| Crystal | Space group | Theory | Result |
|---|---|---|---|
| ZnScCrO4 | Imma, no. 74 | r2SCAN+U | electron mass (along a) 0.94 m_e; electron mass (along b) 1.2 m_e; electron mass (along c) 2.0 m_e |
| Tl3Cd2Cl7 | Pbam, no. 55 | r2SCAN+rVV10 | field gradient Vzz (Cd) -3.45 ×10²¹ V/m²; field gradient's asymmetry (Cd) 0.60 |
| HfTi4Bi4 | I4/m, no. 87 | r2SCAN | resistivity times mean free path along worst axis 69.9 ×10⁻¹⁶ Ω m²; spin polarisation of current -29 % |
| Sr5Ga2As6 | Pbam, no. 55 | r2SCAN+rVV10 | electron density of states mass 0.61 m_e; effective density of conduction states at 300 K 1.2e+19 per cm³; distance to the next conduction band 0.00 eV; hole mass 0.53 m_e; hole density of states mass 1.7 m_e; effective density of valence states at 300 K 5.4e+19 per cm³ |
| CsAlPo2 | C2/c, no. 15 | r2SCAN+rVV10 | energy above hull 0.0 meV/atom; cohesive energy 3.12 eV/atom; density 5.70 g/cm³; formation energy with spin-orbit coupling -0.667 eV/atom |
| OsCl4 (osmium(IV) chloride) | Cmmm, no. 65 | r2SCAN+rVV10 shifted to the HSE06 gap | refractive index at long wavelengths 2.29; electronic permittivity 5.24; refractive index at 589 nm 2.57; birefringence at long wavelengths 0.427; birefringence at 589 nm 0.686; onset of direct absorption at 1 per μm 2.17 eV |
| YMgInS4 | Imma, no. 74 | r2SCAN | electron density of states mass 0.22 m_e; effective density of conduction states at 300 K 2.6e+18 per cm³; distance to the next conduction band 1.01 eV; hole mass 1.1 m_e; hole density of states mass 1.9 m_e; effective density of valence states at 300 K 6.6e+19 per cm³ |
| TiPd3 | P63/mmc, no. 194 | r2SCAN | mean Bader basin volume (Ti) 9.6 Å³; mean Bader basin volume (Pd) 16.5 Å³ |
| C11H15N3O3 | P21 | r2SCAN+rVV10 | elastic constant (C46) -1.8 GPa |
| TaFe4Ru | F-43m, no. 216 | r2SCAN | reflectance (450 nm) 61 %; reflectance (550 nm) 61 %; reflectance (633 nm) 58 %; reflectance (650 nm) 58 % |
| PtAgZn4 | C2/m | r2SCAN | mean Bader basin volume (Pt) 19.6 Å³; mean Bader basin volume (Ag) 17.6 Å³; mean Bader basin volume (Zn) 12.5 Å³ |
| CaZnZr2N4 | Cmcm, no. 63 | r2SCAN | electron mass (along a) 0.33 m_e; electron mass (along b) 0.87 m_e; electron mass (along c) 2.0 m_e |